Calculated properties

[DFT-r2SCAN] Pca2₁ Hf0.5Zr0.5O2 with Gd on 6.25% and Ta on 6.25% of the cation sites, zero external stress, one Hf14Zr14Gd2Ta2O64 SQS supercell, one domain, index 1 for the long axis and 3 for the polar axis, pointing along P relative to fluorite (remark: not checked against measurements): piezoelectric modulus e33 = -1.46 C/m2, piezoelectric modulus e31 = -2.04 C/m2, piezoelectric modulus e32 = -1.69 C/m2, piezoelectric modulus e15 = -0.31 C/m2, piezoelectric modulus e24 = 0.71 C/m2
[DFT-r2SCAN] GaN (wurtzite), Lu content 50% of cation sites, stress-free, Ga24Lu24N48 SQS supercell, one configuration, monodomain (remark: not checked against measurements): piezoelectric modulus e33 = 2.29 C/m2, piezoelectric modulus e31 = -0.57 C/m2, piezoelectric modulus e15 = -0.18 C/m2, e31,f = -2.22 C/m2
[DFT-HSE06] polar orthorhombic (Pca21) HfO2 with Sb on 18.8% of the cation sites and compensating vacancies on 4.69% of the O sites, zero external stress, one Hf26Sb6O61 SQS supercell, one domain, index 1 for the long axis and 3 for the polar axis, pointing along P relative to fluorite (remark: not checked against measurements): piezoelectric modulus e33 = -0.91 C/m2, piezoelectric modulus e31 = -2.03 C/m2, piezoelectric modulus e32 = -1.15 C/m2, piezoelectric modulus e15 = -0.55 C/m2, piezoelectric modulus e24 = 0.26 C/m2
[DFT-r2SCAN] Pca2₁ HfO2 with Y on 3.12% and Nb on 3.12% of the cation sites, zero external stress, one Hf30YNbO64 SQS supercell, one domain, index 1 for the long axis and 3 for the polar axis, pointing along P relative to fluorite (remark: not checked against measurements): piezoelectric modulus e33 = -1.31 C/m2, piezoelectric modulus e31 = -1.99 C/m2, piezoelectric modulus e32 = -1.51 C/m2, piezoelectric modulus e15 = -0.31 C/m2, piezoelectric modulus e24 = 0.66 C/m2